Compound  System  Theory  Remark  Result
amorphous WO₃ with 4.1 × 10¹⁴ OH/cm² (model of W native oxide)  reaction O-H* + MoO2Cl2 → O-MoO2Cl* + HCl, 1.46 nm² supercell  HSE06-D3(BJ)//r²SCAN+rVV10  not checked against measurements; one patch of a glass that a learned potential made  reaction energy (from the separated reactants to the separated products, with the surface annealed) -0.28 eV
elementary step acac* + NH₃* -> Hacac* + NH₂* on the Ru(10-11) surface  Hacac: acetylacetone (enol), acac: acetylacetonate  RPBE//rev-vdW-DF2  not checked against measurements  reaction energy (each species adsorbed separately) 0.45 eV
elementary step cyclo-C5* → CCCCC* on the Rh(211) surface  ring-C5: a ring of bare carbon atoms  RPBE//rev-vdW-DF2  not checked against measurements; the surface itself rearranges  reaction energy (each species adsorbed separately) -1.20 eV
porous organosilicate glass (SiCOH) with two methyl groups to three Si (modelled as Si27C18O45H54)  reaction Si-O + HCl → Si-Cl + H-O of one molecule with one Si-O bond, at one 1.63 Å bond picked for a low product, with the attacked Si bonded to 3 O and 1 C, and the leaving O to 2 Si at an angle of 151° to the bond  rev-vdW-DF2 on r²SCAN+rVV10 geometries  the same calculation in r2SCAN+rVV10 missed its lab check on reaction energies; the glass is a bond-switching model  reaction energy (from the free gas and the empty glass, negative if favourable) -0.23 eV
bond-breaking step that turns adsorbed SiCl₃F into adsorbed SiCl₃ plus fluorine adatom on Co/Si-terminated CoSi(100)  -  optB88-vdW//rev-vdW-DF2  not checked against measurements  reaction energy (each species adsorbed separately) -0.73 eV
surface step CH₃CO* + O* → CH₂CO* + OH* on the (0001) face of cobalt  -  r²SCAN+rVV10//rev-vdW-DF2  not checked against measurements  reaction energy (each species adsorbed separately) 0.32 eV
(3 NH₂ + 1 NH₃) per 4 top Al atoms on AlN(0001)  reaction N-H* + RuCp2 → N-Ru(C5H5)* + CpH (RuCp2 = bis(cyclopentadienyl)ruthenium), 1.00 nm² supercell  HSE06-D3(BJ)//r²SCAN+rVV10  not checked against measurements; the polar slab has an unscreened field  reaction energy (from the separated reactants to the separated products) 1.10 eV
conversion of surface-bound cyclo[CCCHCHCHCH] to cyclo[CCCCHCHCH] by O adatoms, with OH* as co-product, on Mo(321)  -  r²SCAN+rVV10//rev-vdW-DF2  not checked against measurements  reaction energy (each species adsorbed separately) 0.67 eV
surface reaction HCO_ads → CH_ads + O_ads on single-crystal Ni(111)  -  r²SCAN+rVV10//rev-vdW-DF2  not checked against measurements  reaction energy (each species adsorbed separately) -0.60 eV
α-cristobalite SiO₂(101) with 4.9 Q3 silanols (single Si-OH) per nm²  reaction O-AlMe(OiPr)* → O-AlHMe* + Me2C=O (β-hydride elimination; following O-H* + AlMe2(OiPr) → O-AlMe(OiPr)* + CH4; the grafted Al is bonded to one O and one OH of the surface), 1.63 nm² surface cell  RPBE//r²SCAN+rVV10  not checked against measurements  reaction energy (to the separated products) 1.79 eV; reaction energy (to the separated products, at the best site found) 1.65 eV; reaction energy (to the adsorbed products, before desorption) 1.54 eV; desorption energy of the gaseous product 0.25 eV
amorphous organosilicate dielectric (SiCOH) averaging 0.33 methyl groups per silicon atom (simulated as Si₃₀C₁₀O₅₅H₃₀)  reaction Si-CH3 + HF → Si-F + CH4 of one molecule with one Si-CH3 bond, one bond selected for low ETS, r = 1.83 Å, θ(Si–C–X) = 109°/111°/113°, nearest neighbors of attacked Si: 3 O and 1 C, of leaving C: 3 H and 1 Si  r²SCAN on r²SCAN+rVV10 geometries  the same calculation in r2SCAN+rVV10 missed its lab check on reaction energies; the glass is a bond-switching model  reaction energy (from the free gas and the empty glass, with the by-product removed to the gas, negative if favourable) -1.61 eV
the reaction CH3CHCH* → CH2CHCH* + H* on Si-terminated NiSi2(111)  -  rev-vdW-DF2  not checked against measurements  reaction energy (each species adsorbed separately) 0.10 eV